DFT results

| Compound | Symmetry | Case | Method | Remark | Result | lab value |
|---|---|---|---|---|---|---|
| IrCoCu₂Al₆ | P3m1 | - | hybrid DFT (HSE06) | - | N(E) within ~0.4 eV of EF 0.203 states/eV per atom; isotropic shear modulus μ (Hill approximation) 84.29 GPa; Hill-averaged Young's modulus 209.3 GPa; C11 243.8 GPa; C12 93.66 GPa; C13 58.47 GPa | - |
| Ir₂CoGe₄ | - | thin (110)-oriented layer, thickness ≈ 10 Å, indices referred to the ordered cell, Si substituted for the outermost Ge | HSEsol | - | vacuum work function 4.9 eV | - |
| HfTi₅C₃ | C2/m | neutral vacant carbon site (Va_{C}) (site 2 of 4), supercell size: 36 atoms | mBEEF | - | N(E) within ~0.4 eV of EF 0.714 states/eV per atom | - |
| Hf₃TiAl₈ | R3m | niobium-for-titanium substitution (Nb_{Ti}), 1 of 4 replaced | PET-MAD-S 1.6 (machine-learned potential) | - | ΔE_sub 0.0 eV | - |
| Ba2HfSe4 | I4/mmm | (100) surface, 10.2 Å film | HISS | - | ionization potential 5.2 eV | - |
| ZnWO₄ | P2/c | phosphorus-for-zinc substitution (P_{Zn}), 1 of 8 replaced | hybrid DFT (HSE06) | - | ΔE_sub 2.6 eV | - |
| Zr₃Ta₃SiGe₂ | P6̄ | - | hybrid DFT (HSE06) | - | atomic volume 18 Å3/atom | - |
| Mo₂RuTe₄ | P1̄ | - | SCAN+rVV10 | doubtful: it includes the strain energy of another functional's geometry | formation enthalpy -0.3 eV/atom | - |
| Cu₂ZnSiSSe₃ | P1 | neutral vacant selenium site (Va_{Se}) (site 1 of 2), pure-element reservoirs, 40-atom supercell | DFT (PBEsol) | - | ΔEf 2.7 eV | - |
| stannite Cu₂ZnGeS₄ | - | niobium-for-germanium substitution (Nb_{Ge}), 1 of 5 replaced | DFT (PBEsol) | - | total spin moment ms of the cell 0.963 μB; maximum spin magnetic moment on a single atom 0.521 μB | - |
| Nb₂MoAl₃N₆ | P3m1 | neutral vacant aluminum site (Va_{Al}) (site 3 of 3), supercell size: 48 atoms | optPBE-vdW | - | N(E) within ~0.4 eV of EF 0.457 states/eV per atom | - |
| PdNb₂Se₆ | C2/m | - | HSE06+D3(BJ) | - | computed band gap 0.0 eV | - |
| RuRhFe₂P₄ | Pm | - | DFT (PBEsol) | - | bulk modulus 228 GPa | - |
| MoAl₅ | P6₃22 | tin-for-molybdenum substitution (Sn_{Mo}), 1 of 8 replaced | r2SCAN+SOC | - | N(E) within ~0.4 eV of EF 0.302 states/eV per atom | - |
| ZrTe₂ | R3̄m | - | HSEsol+SOC | - | N(E) within ~0.2 eV of EF 0.181 states/eV per atom; ⟨vF⟩ 4.836 10⁵ m/s | - |
| cotunnite HfO₂ | - | - | r2SCANh | - | strong optical absorption onset E_onset at 10 μm⁻¹ 6.472 eV; reflectance at 589 nm 14.58 %; optical constant n at 589 nm 2.236; optical extinction coefficient at a wavelength of 589 nm 0.000; optical constant n at 193 nm 2.912; optical extinction coefficient at a wavelength of 193 nm 0.136 | HfO2 (phase not stated): refractive index = 2.122 (at 589 nm) |
| Al₇P₃As₄ | P1 | germanium-for-arsenic substitution (Ge_{As}) (site 4 of 4), 1 of 8 replaced | DFT (PBEsol) | doubtful | ΔE_sub 1.8 eV | - |
| Co₃Cu₃Al₈ | P1̄ | neutral vacant copper site (Va_{Cu}) (10-fold site), pure-element reservoirs, 28-atom supercell | DFT (r2SCAN) | - | ΔEf 1.1 eV | - |
| Ir₅Pt₃Ni₂ | Cm | - | DFT (PBEsol) | - | crystal density 20.14 g/cm³; ⟨dNN⟩ 2.608 Å; cell length a 21.67 Å; length of lattice vector b 2.707 Å; unit-cell parameter c 4.688 Å; conventional unit cell angle β 94.01 degrees | - |
| Rh₃Ga | Pm3̄m | (1 1 1) face, thickness t = 13.1 Å | DFT (r2SCAN) | - | N(E) within ~0.2 eV of EF 1.169 states/eV per atom | - |
| ScCu₆Si₂ | P4/mmm | hafnium-for-scandium substitution (Hf_{Sc}), 1 of 4 replaced | PET-OMat-S (machine-learned potential) | - | ΔE_sub 0.3 eV | - |
| HfTi₂SiO₈ | Cmm2 | neutral titanium antisite on the hafnium site (Ti_{Hf}), pure-element reservoirs, 48-atom supercell | hybrid DFT (HSE06) | doubtful | ΔEf 0.9 eV | - |
| LaInOSe2 | Aem2 | - | HISS | - | computed band gap 2.3 eV | - |
| LaNi₂SbN | Cmcm | (1 0 0) face, thickness t = 3.8 Å | hybrid DFT (HSE06) | - | N(E) within ~0.2 eV of EF 0.284 states/eV per atom | - |
| Ba₂MgSO₆ | Fm3̄m | (1 1 0) face, thickness t = 11.0 Å | DFT-LDA | doubtful: it includes the strain energy of another functional's geometry | surface energy γ 1.2 J m-2 | - |
| ZrTiNb₂N₄ | P3m1 | neutral titanium antisite on the zirconium site (Ti_{Zr}), pure-element reservoirs, 32-atom supercell | WC | doubtful: it includes the strain energy of another functional's geometry | ΔEf 0.1 eV | - |
| Ce₃InC | R3̄m | - | TM | - | maximum spin magnetic moment on a single atom 0.609 μB | - |
| RhCoZnSn | F4̄3m | - | hybrid DFT (HSE06) | - | N(E) within ~0.2 eV of EF 0.316 states/eV per atom; degree of spin polarisation around EF -7.40 %; maximum spin magnetic moment on a single atom 1.715 μB | - |
| CsAuTeSe₂ | C2/c | - | r2SCAN+D4 | - | computed min. direct gap 1.667 eV | - |
| Ag₂La₄HgSn | Pmmm | - | HISS | - | N(E) within ~0.4 eV of EF 0.707 states/eV per atom | - |
| BaSrAg₆In | P3m1 | - | DFT (r2SCAN) | - | bulk modulus 53 GPa | - |
| TiCo5Al4 | P4/mmm | (101) surface, 8.4 Å film | DFT (PBEsol) | - | vacuum work function 4.1 eV | - |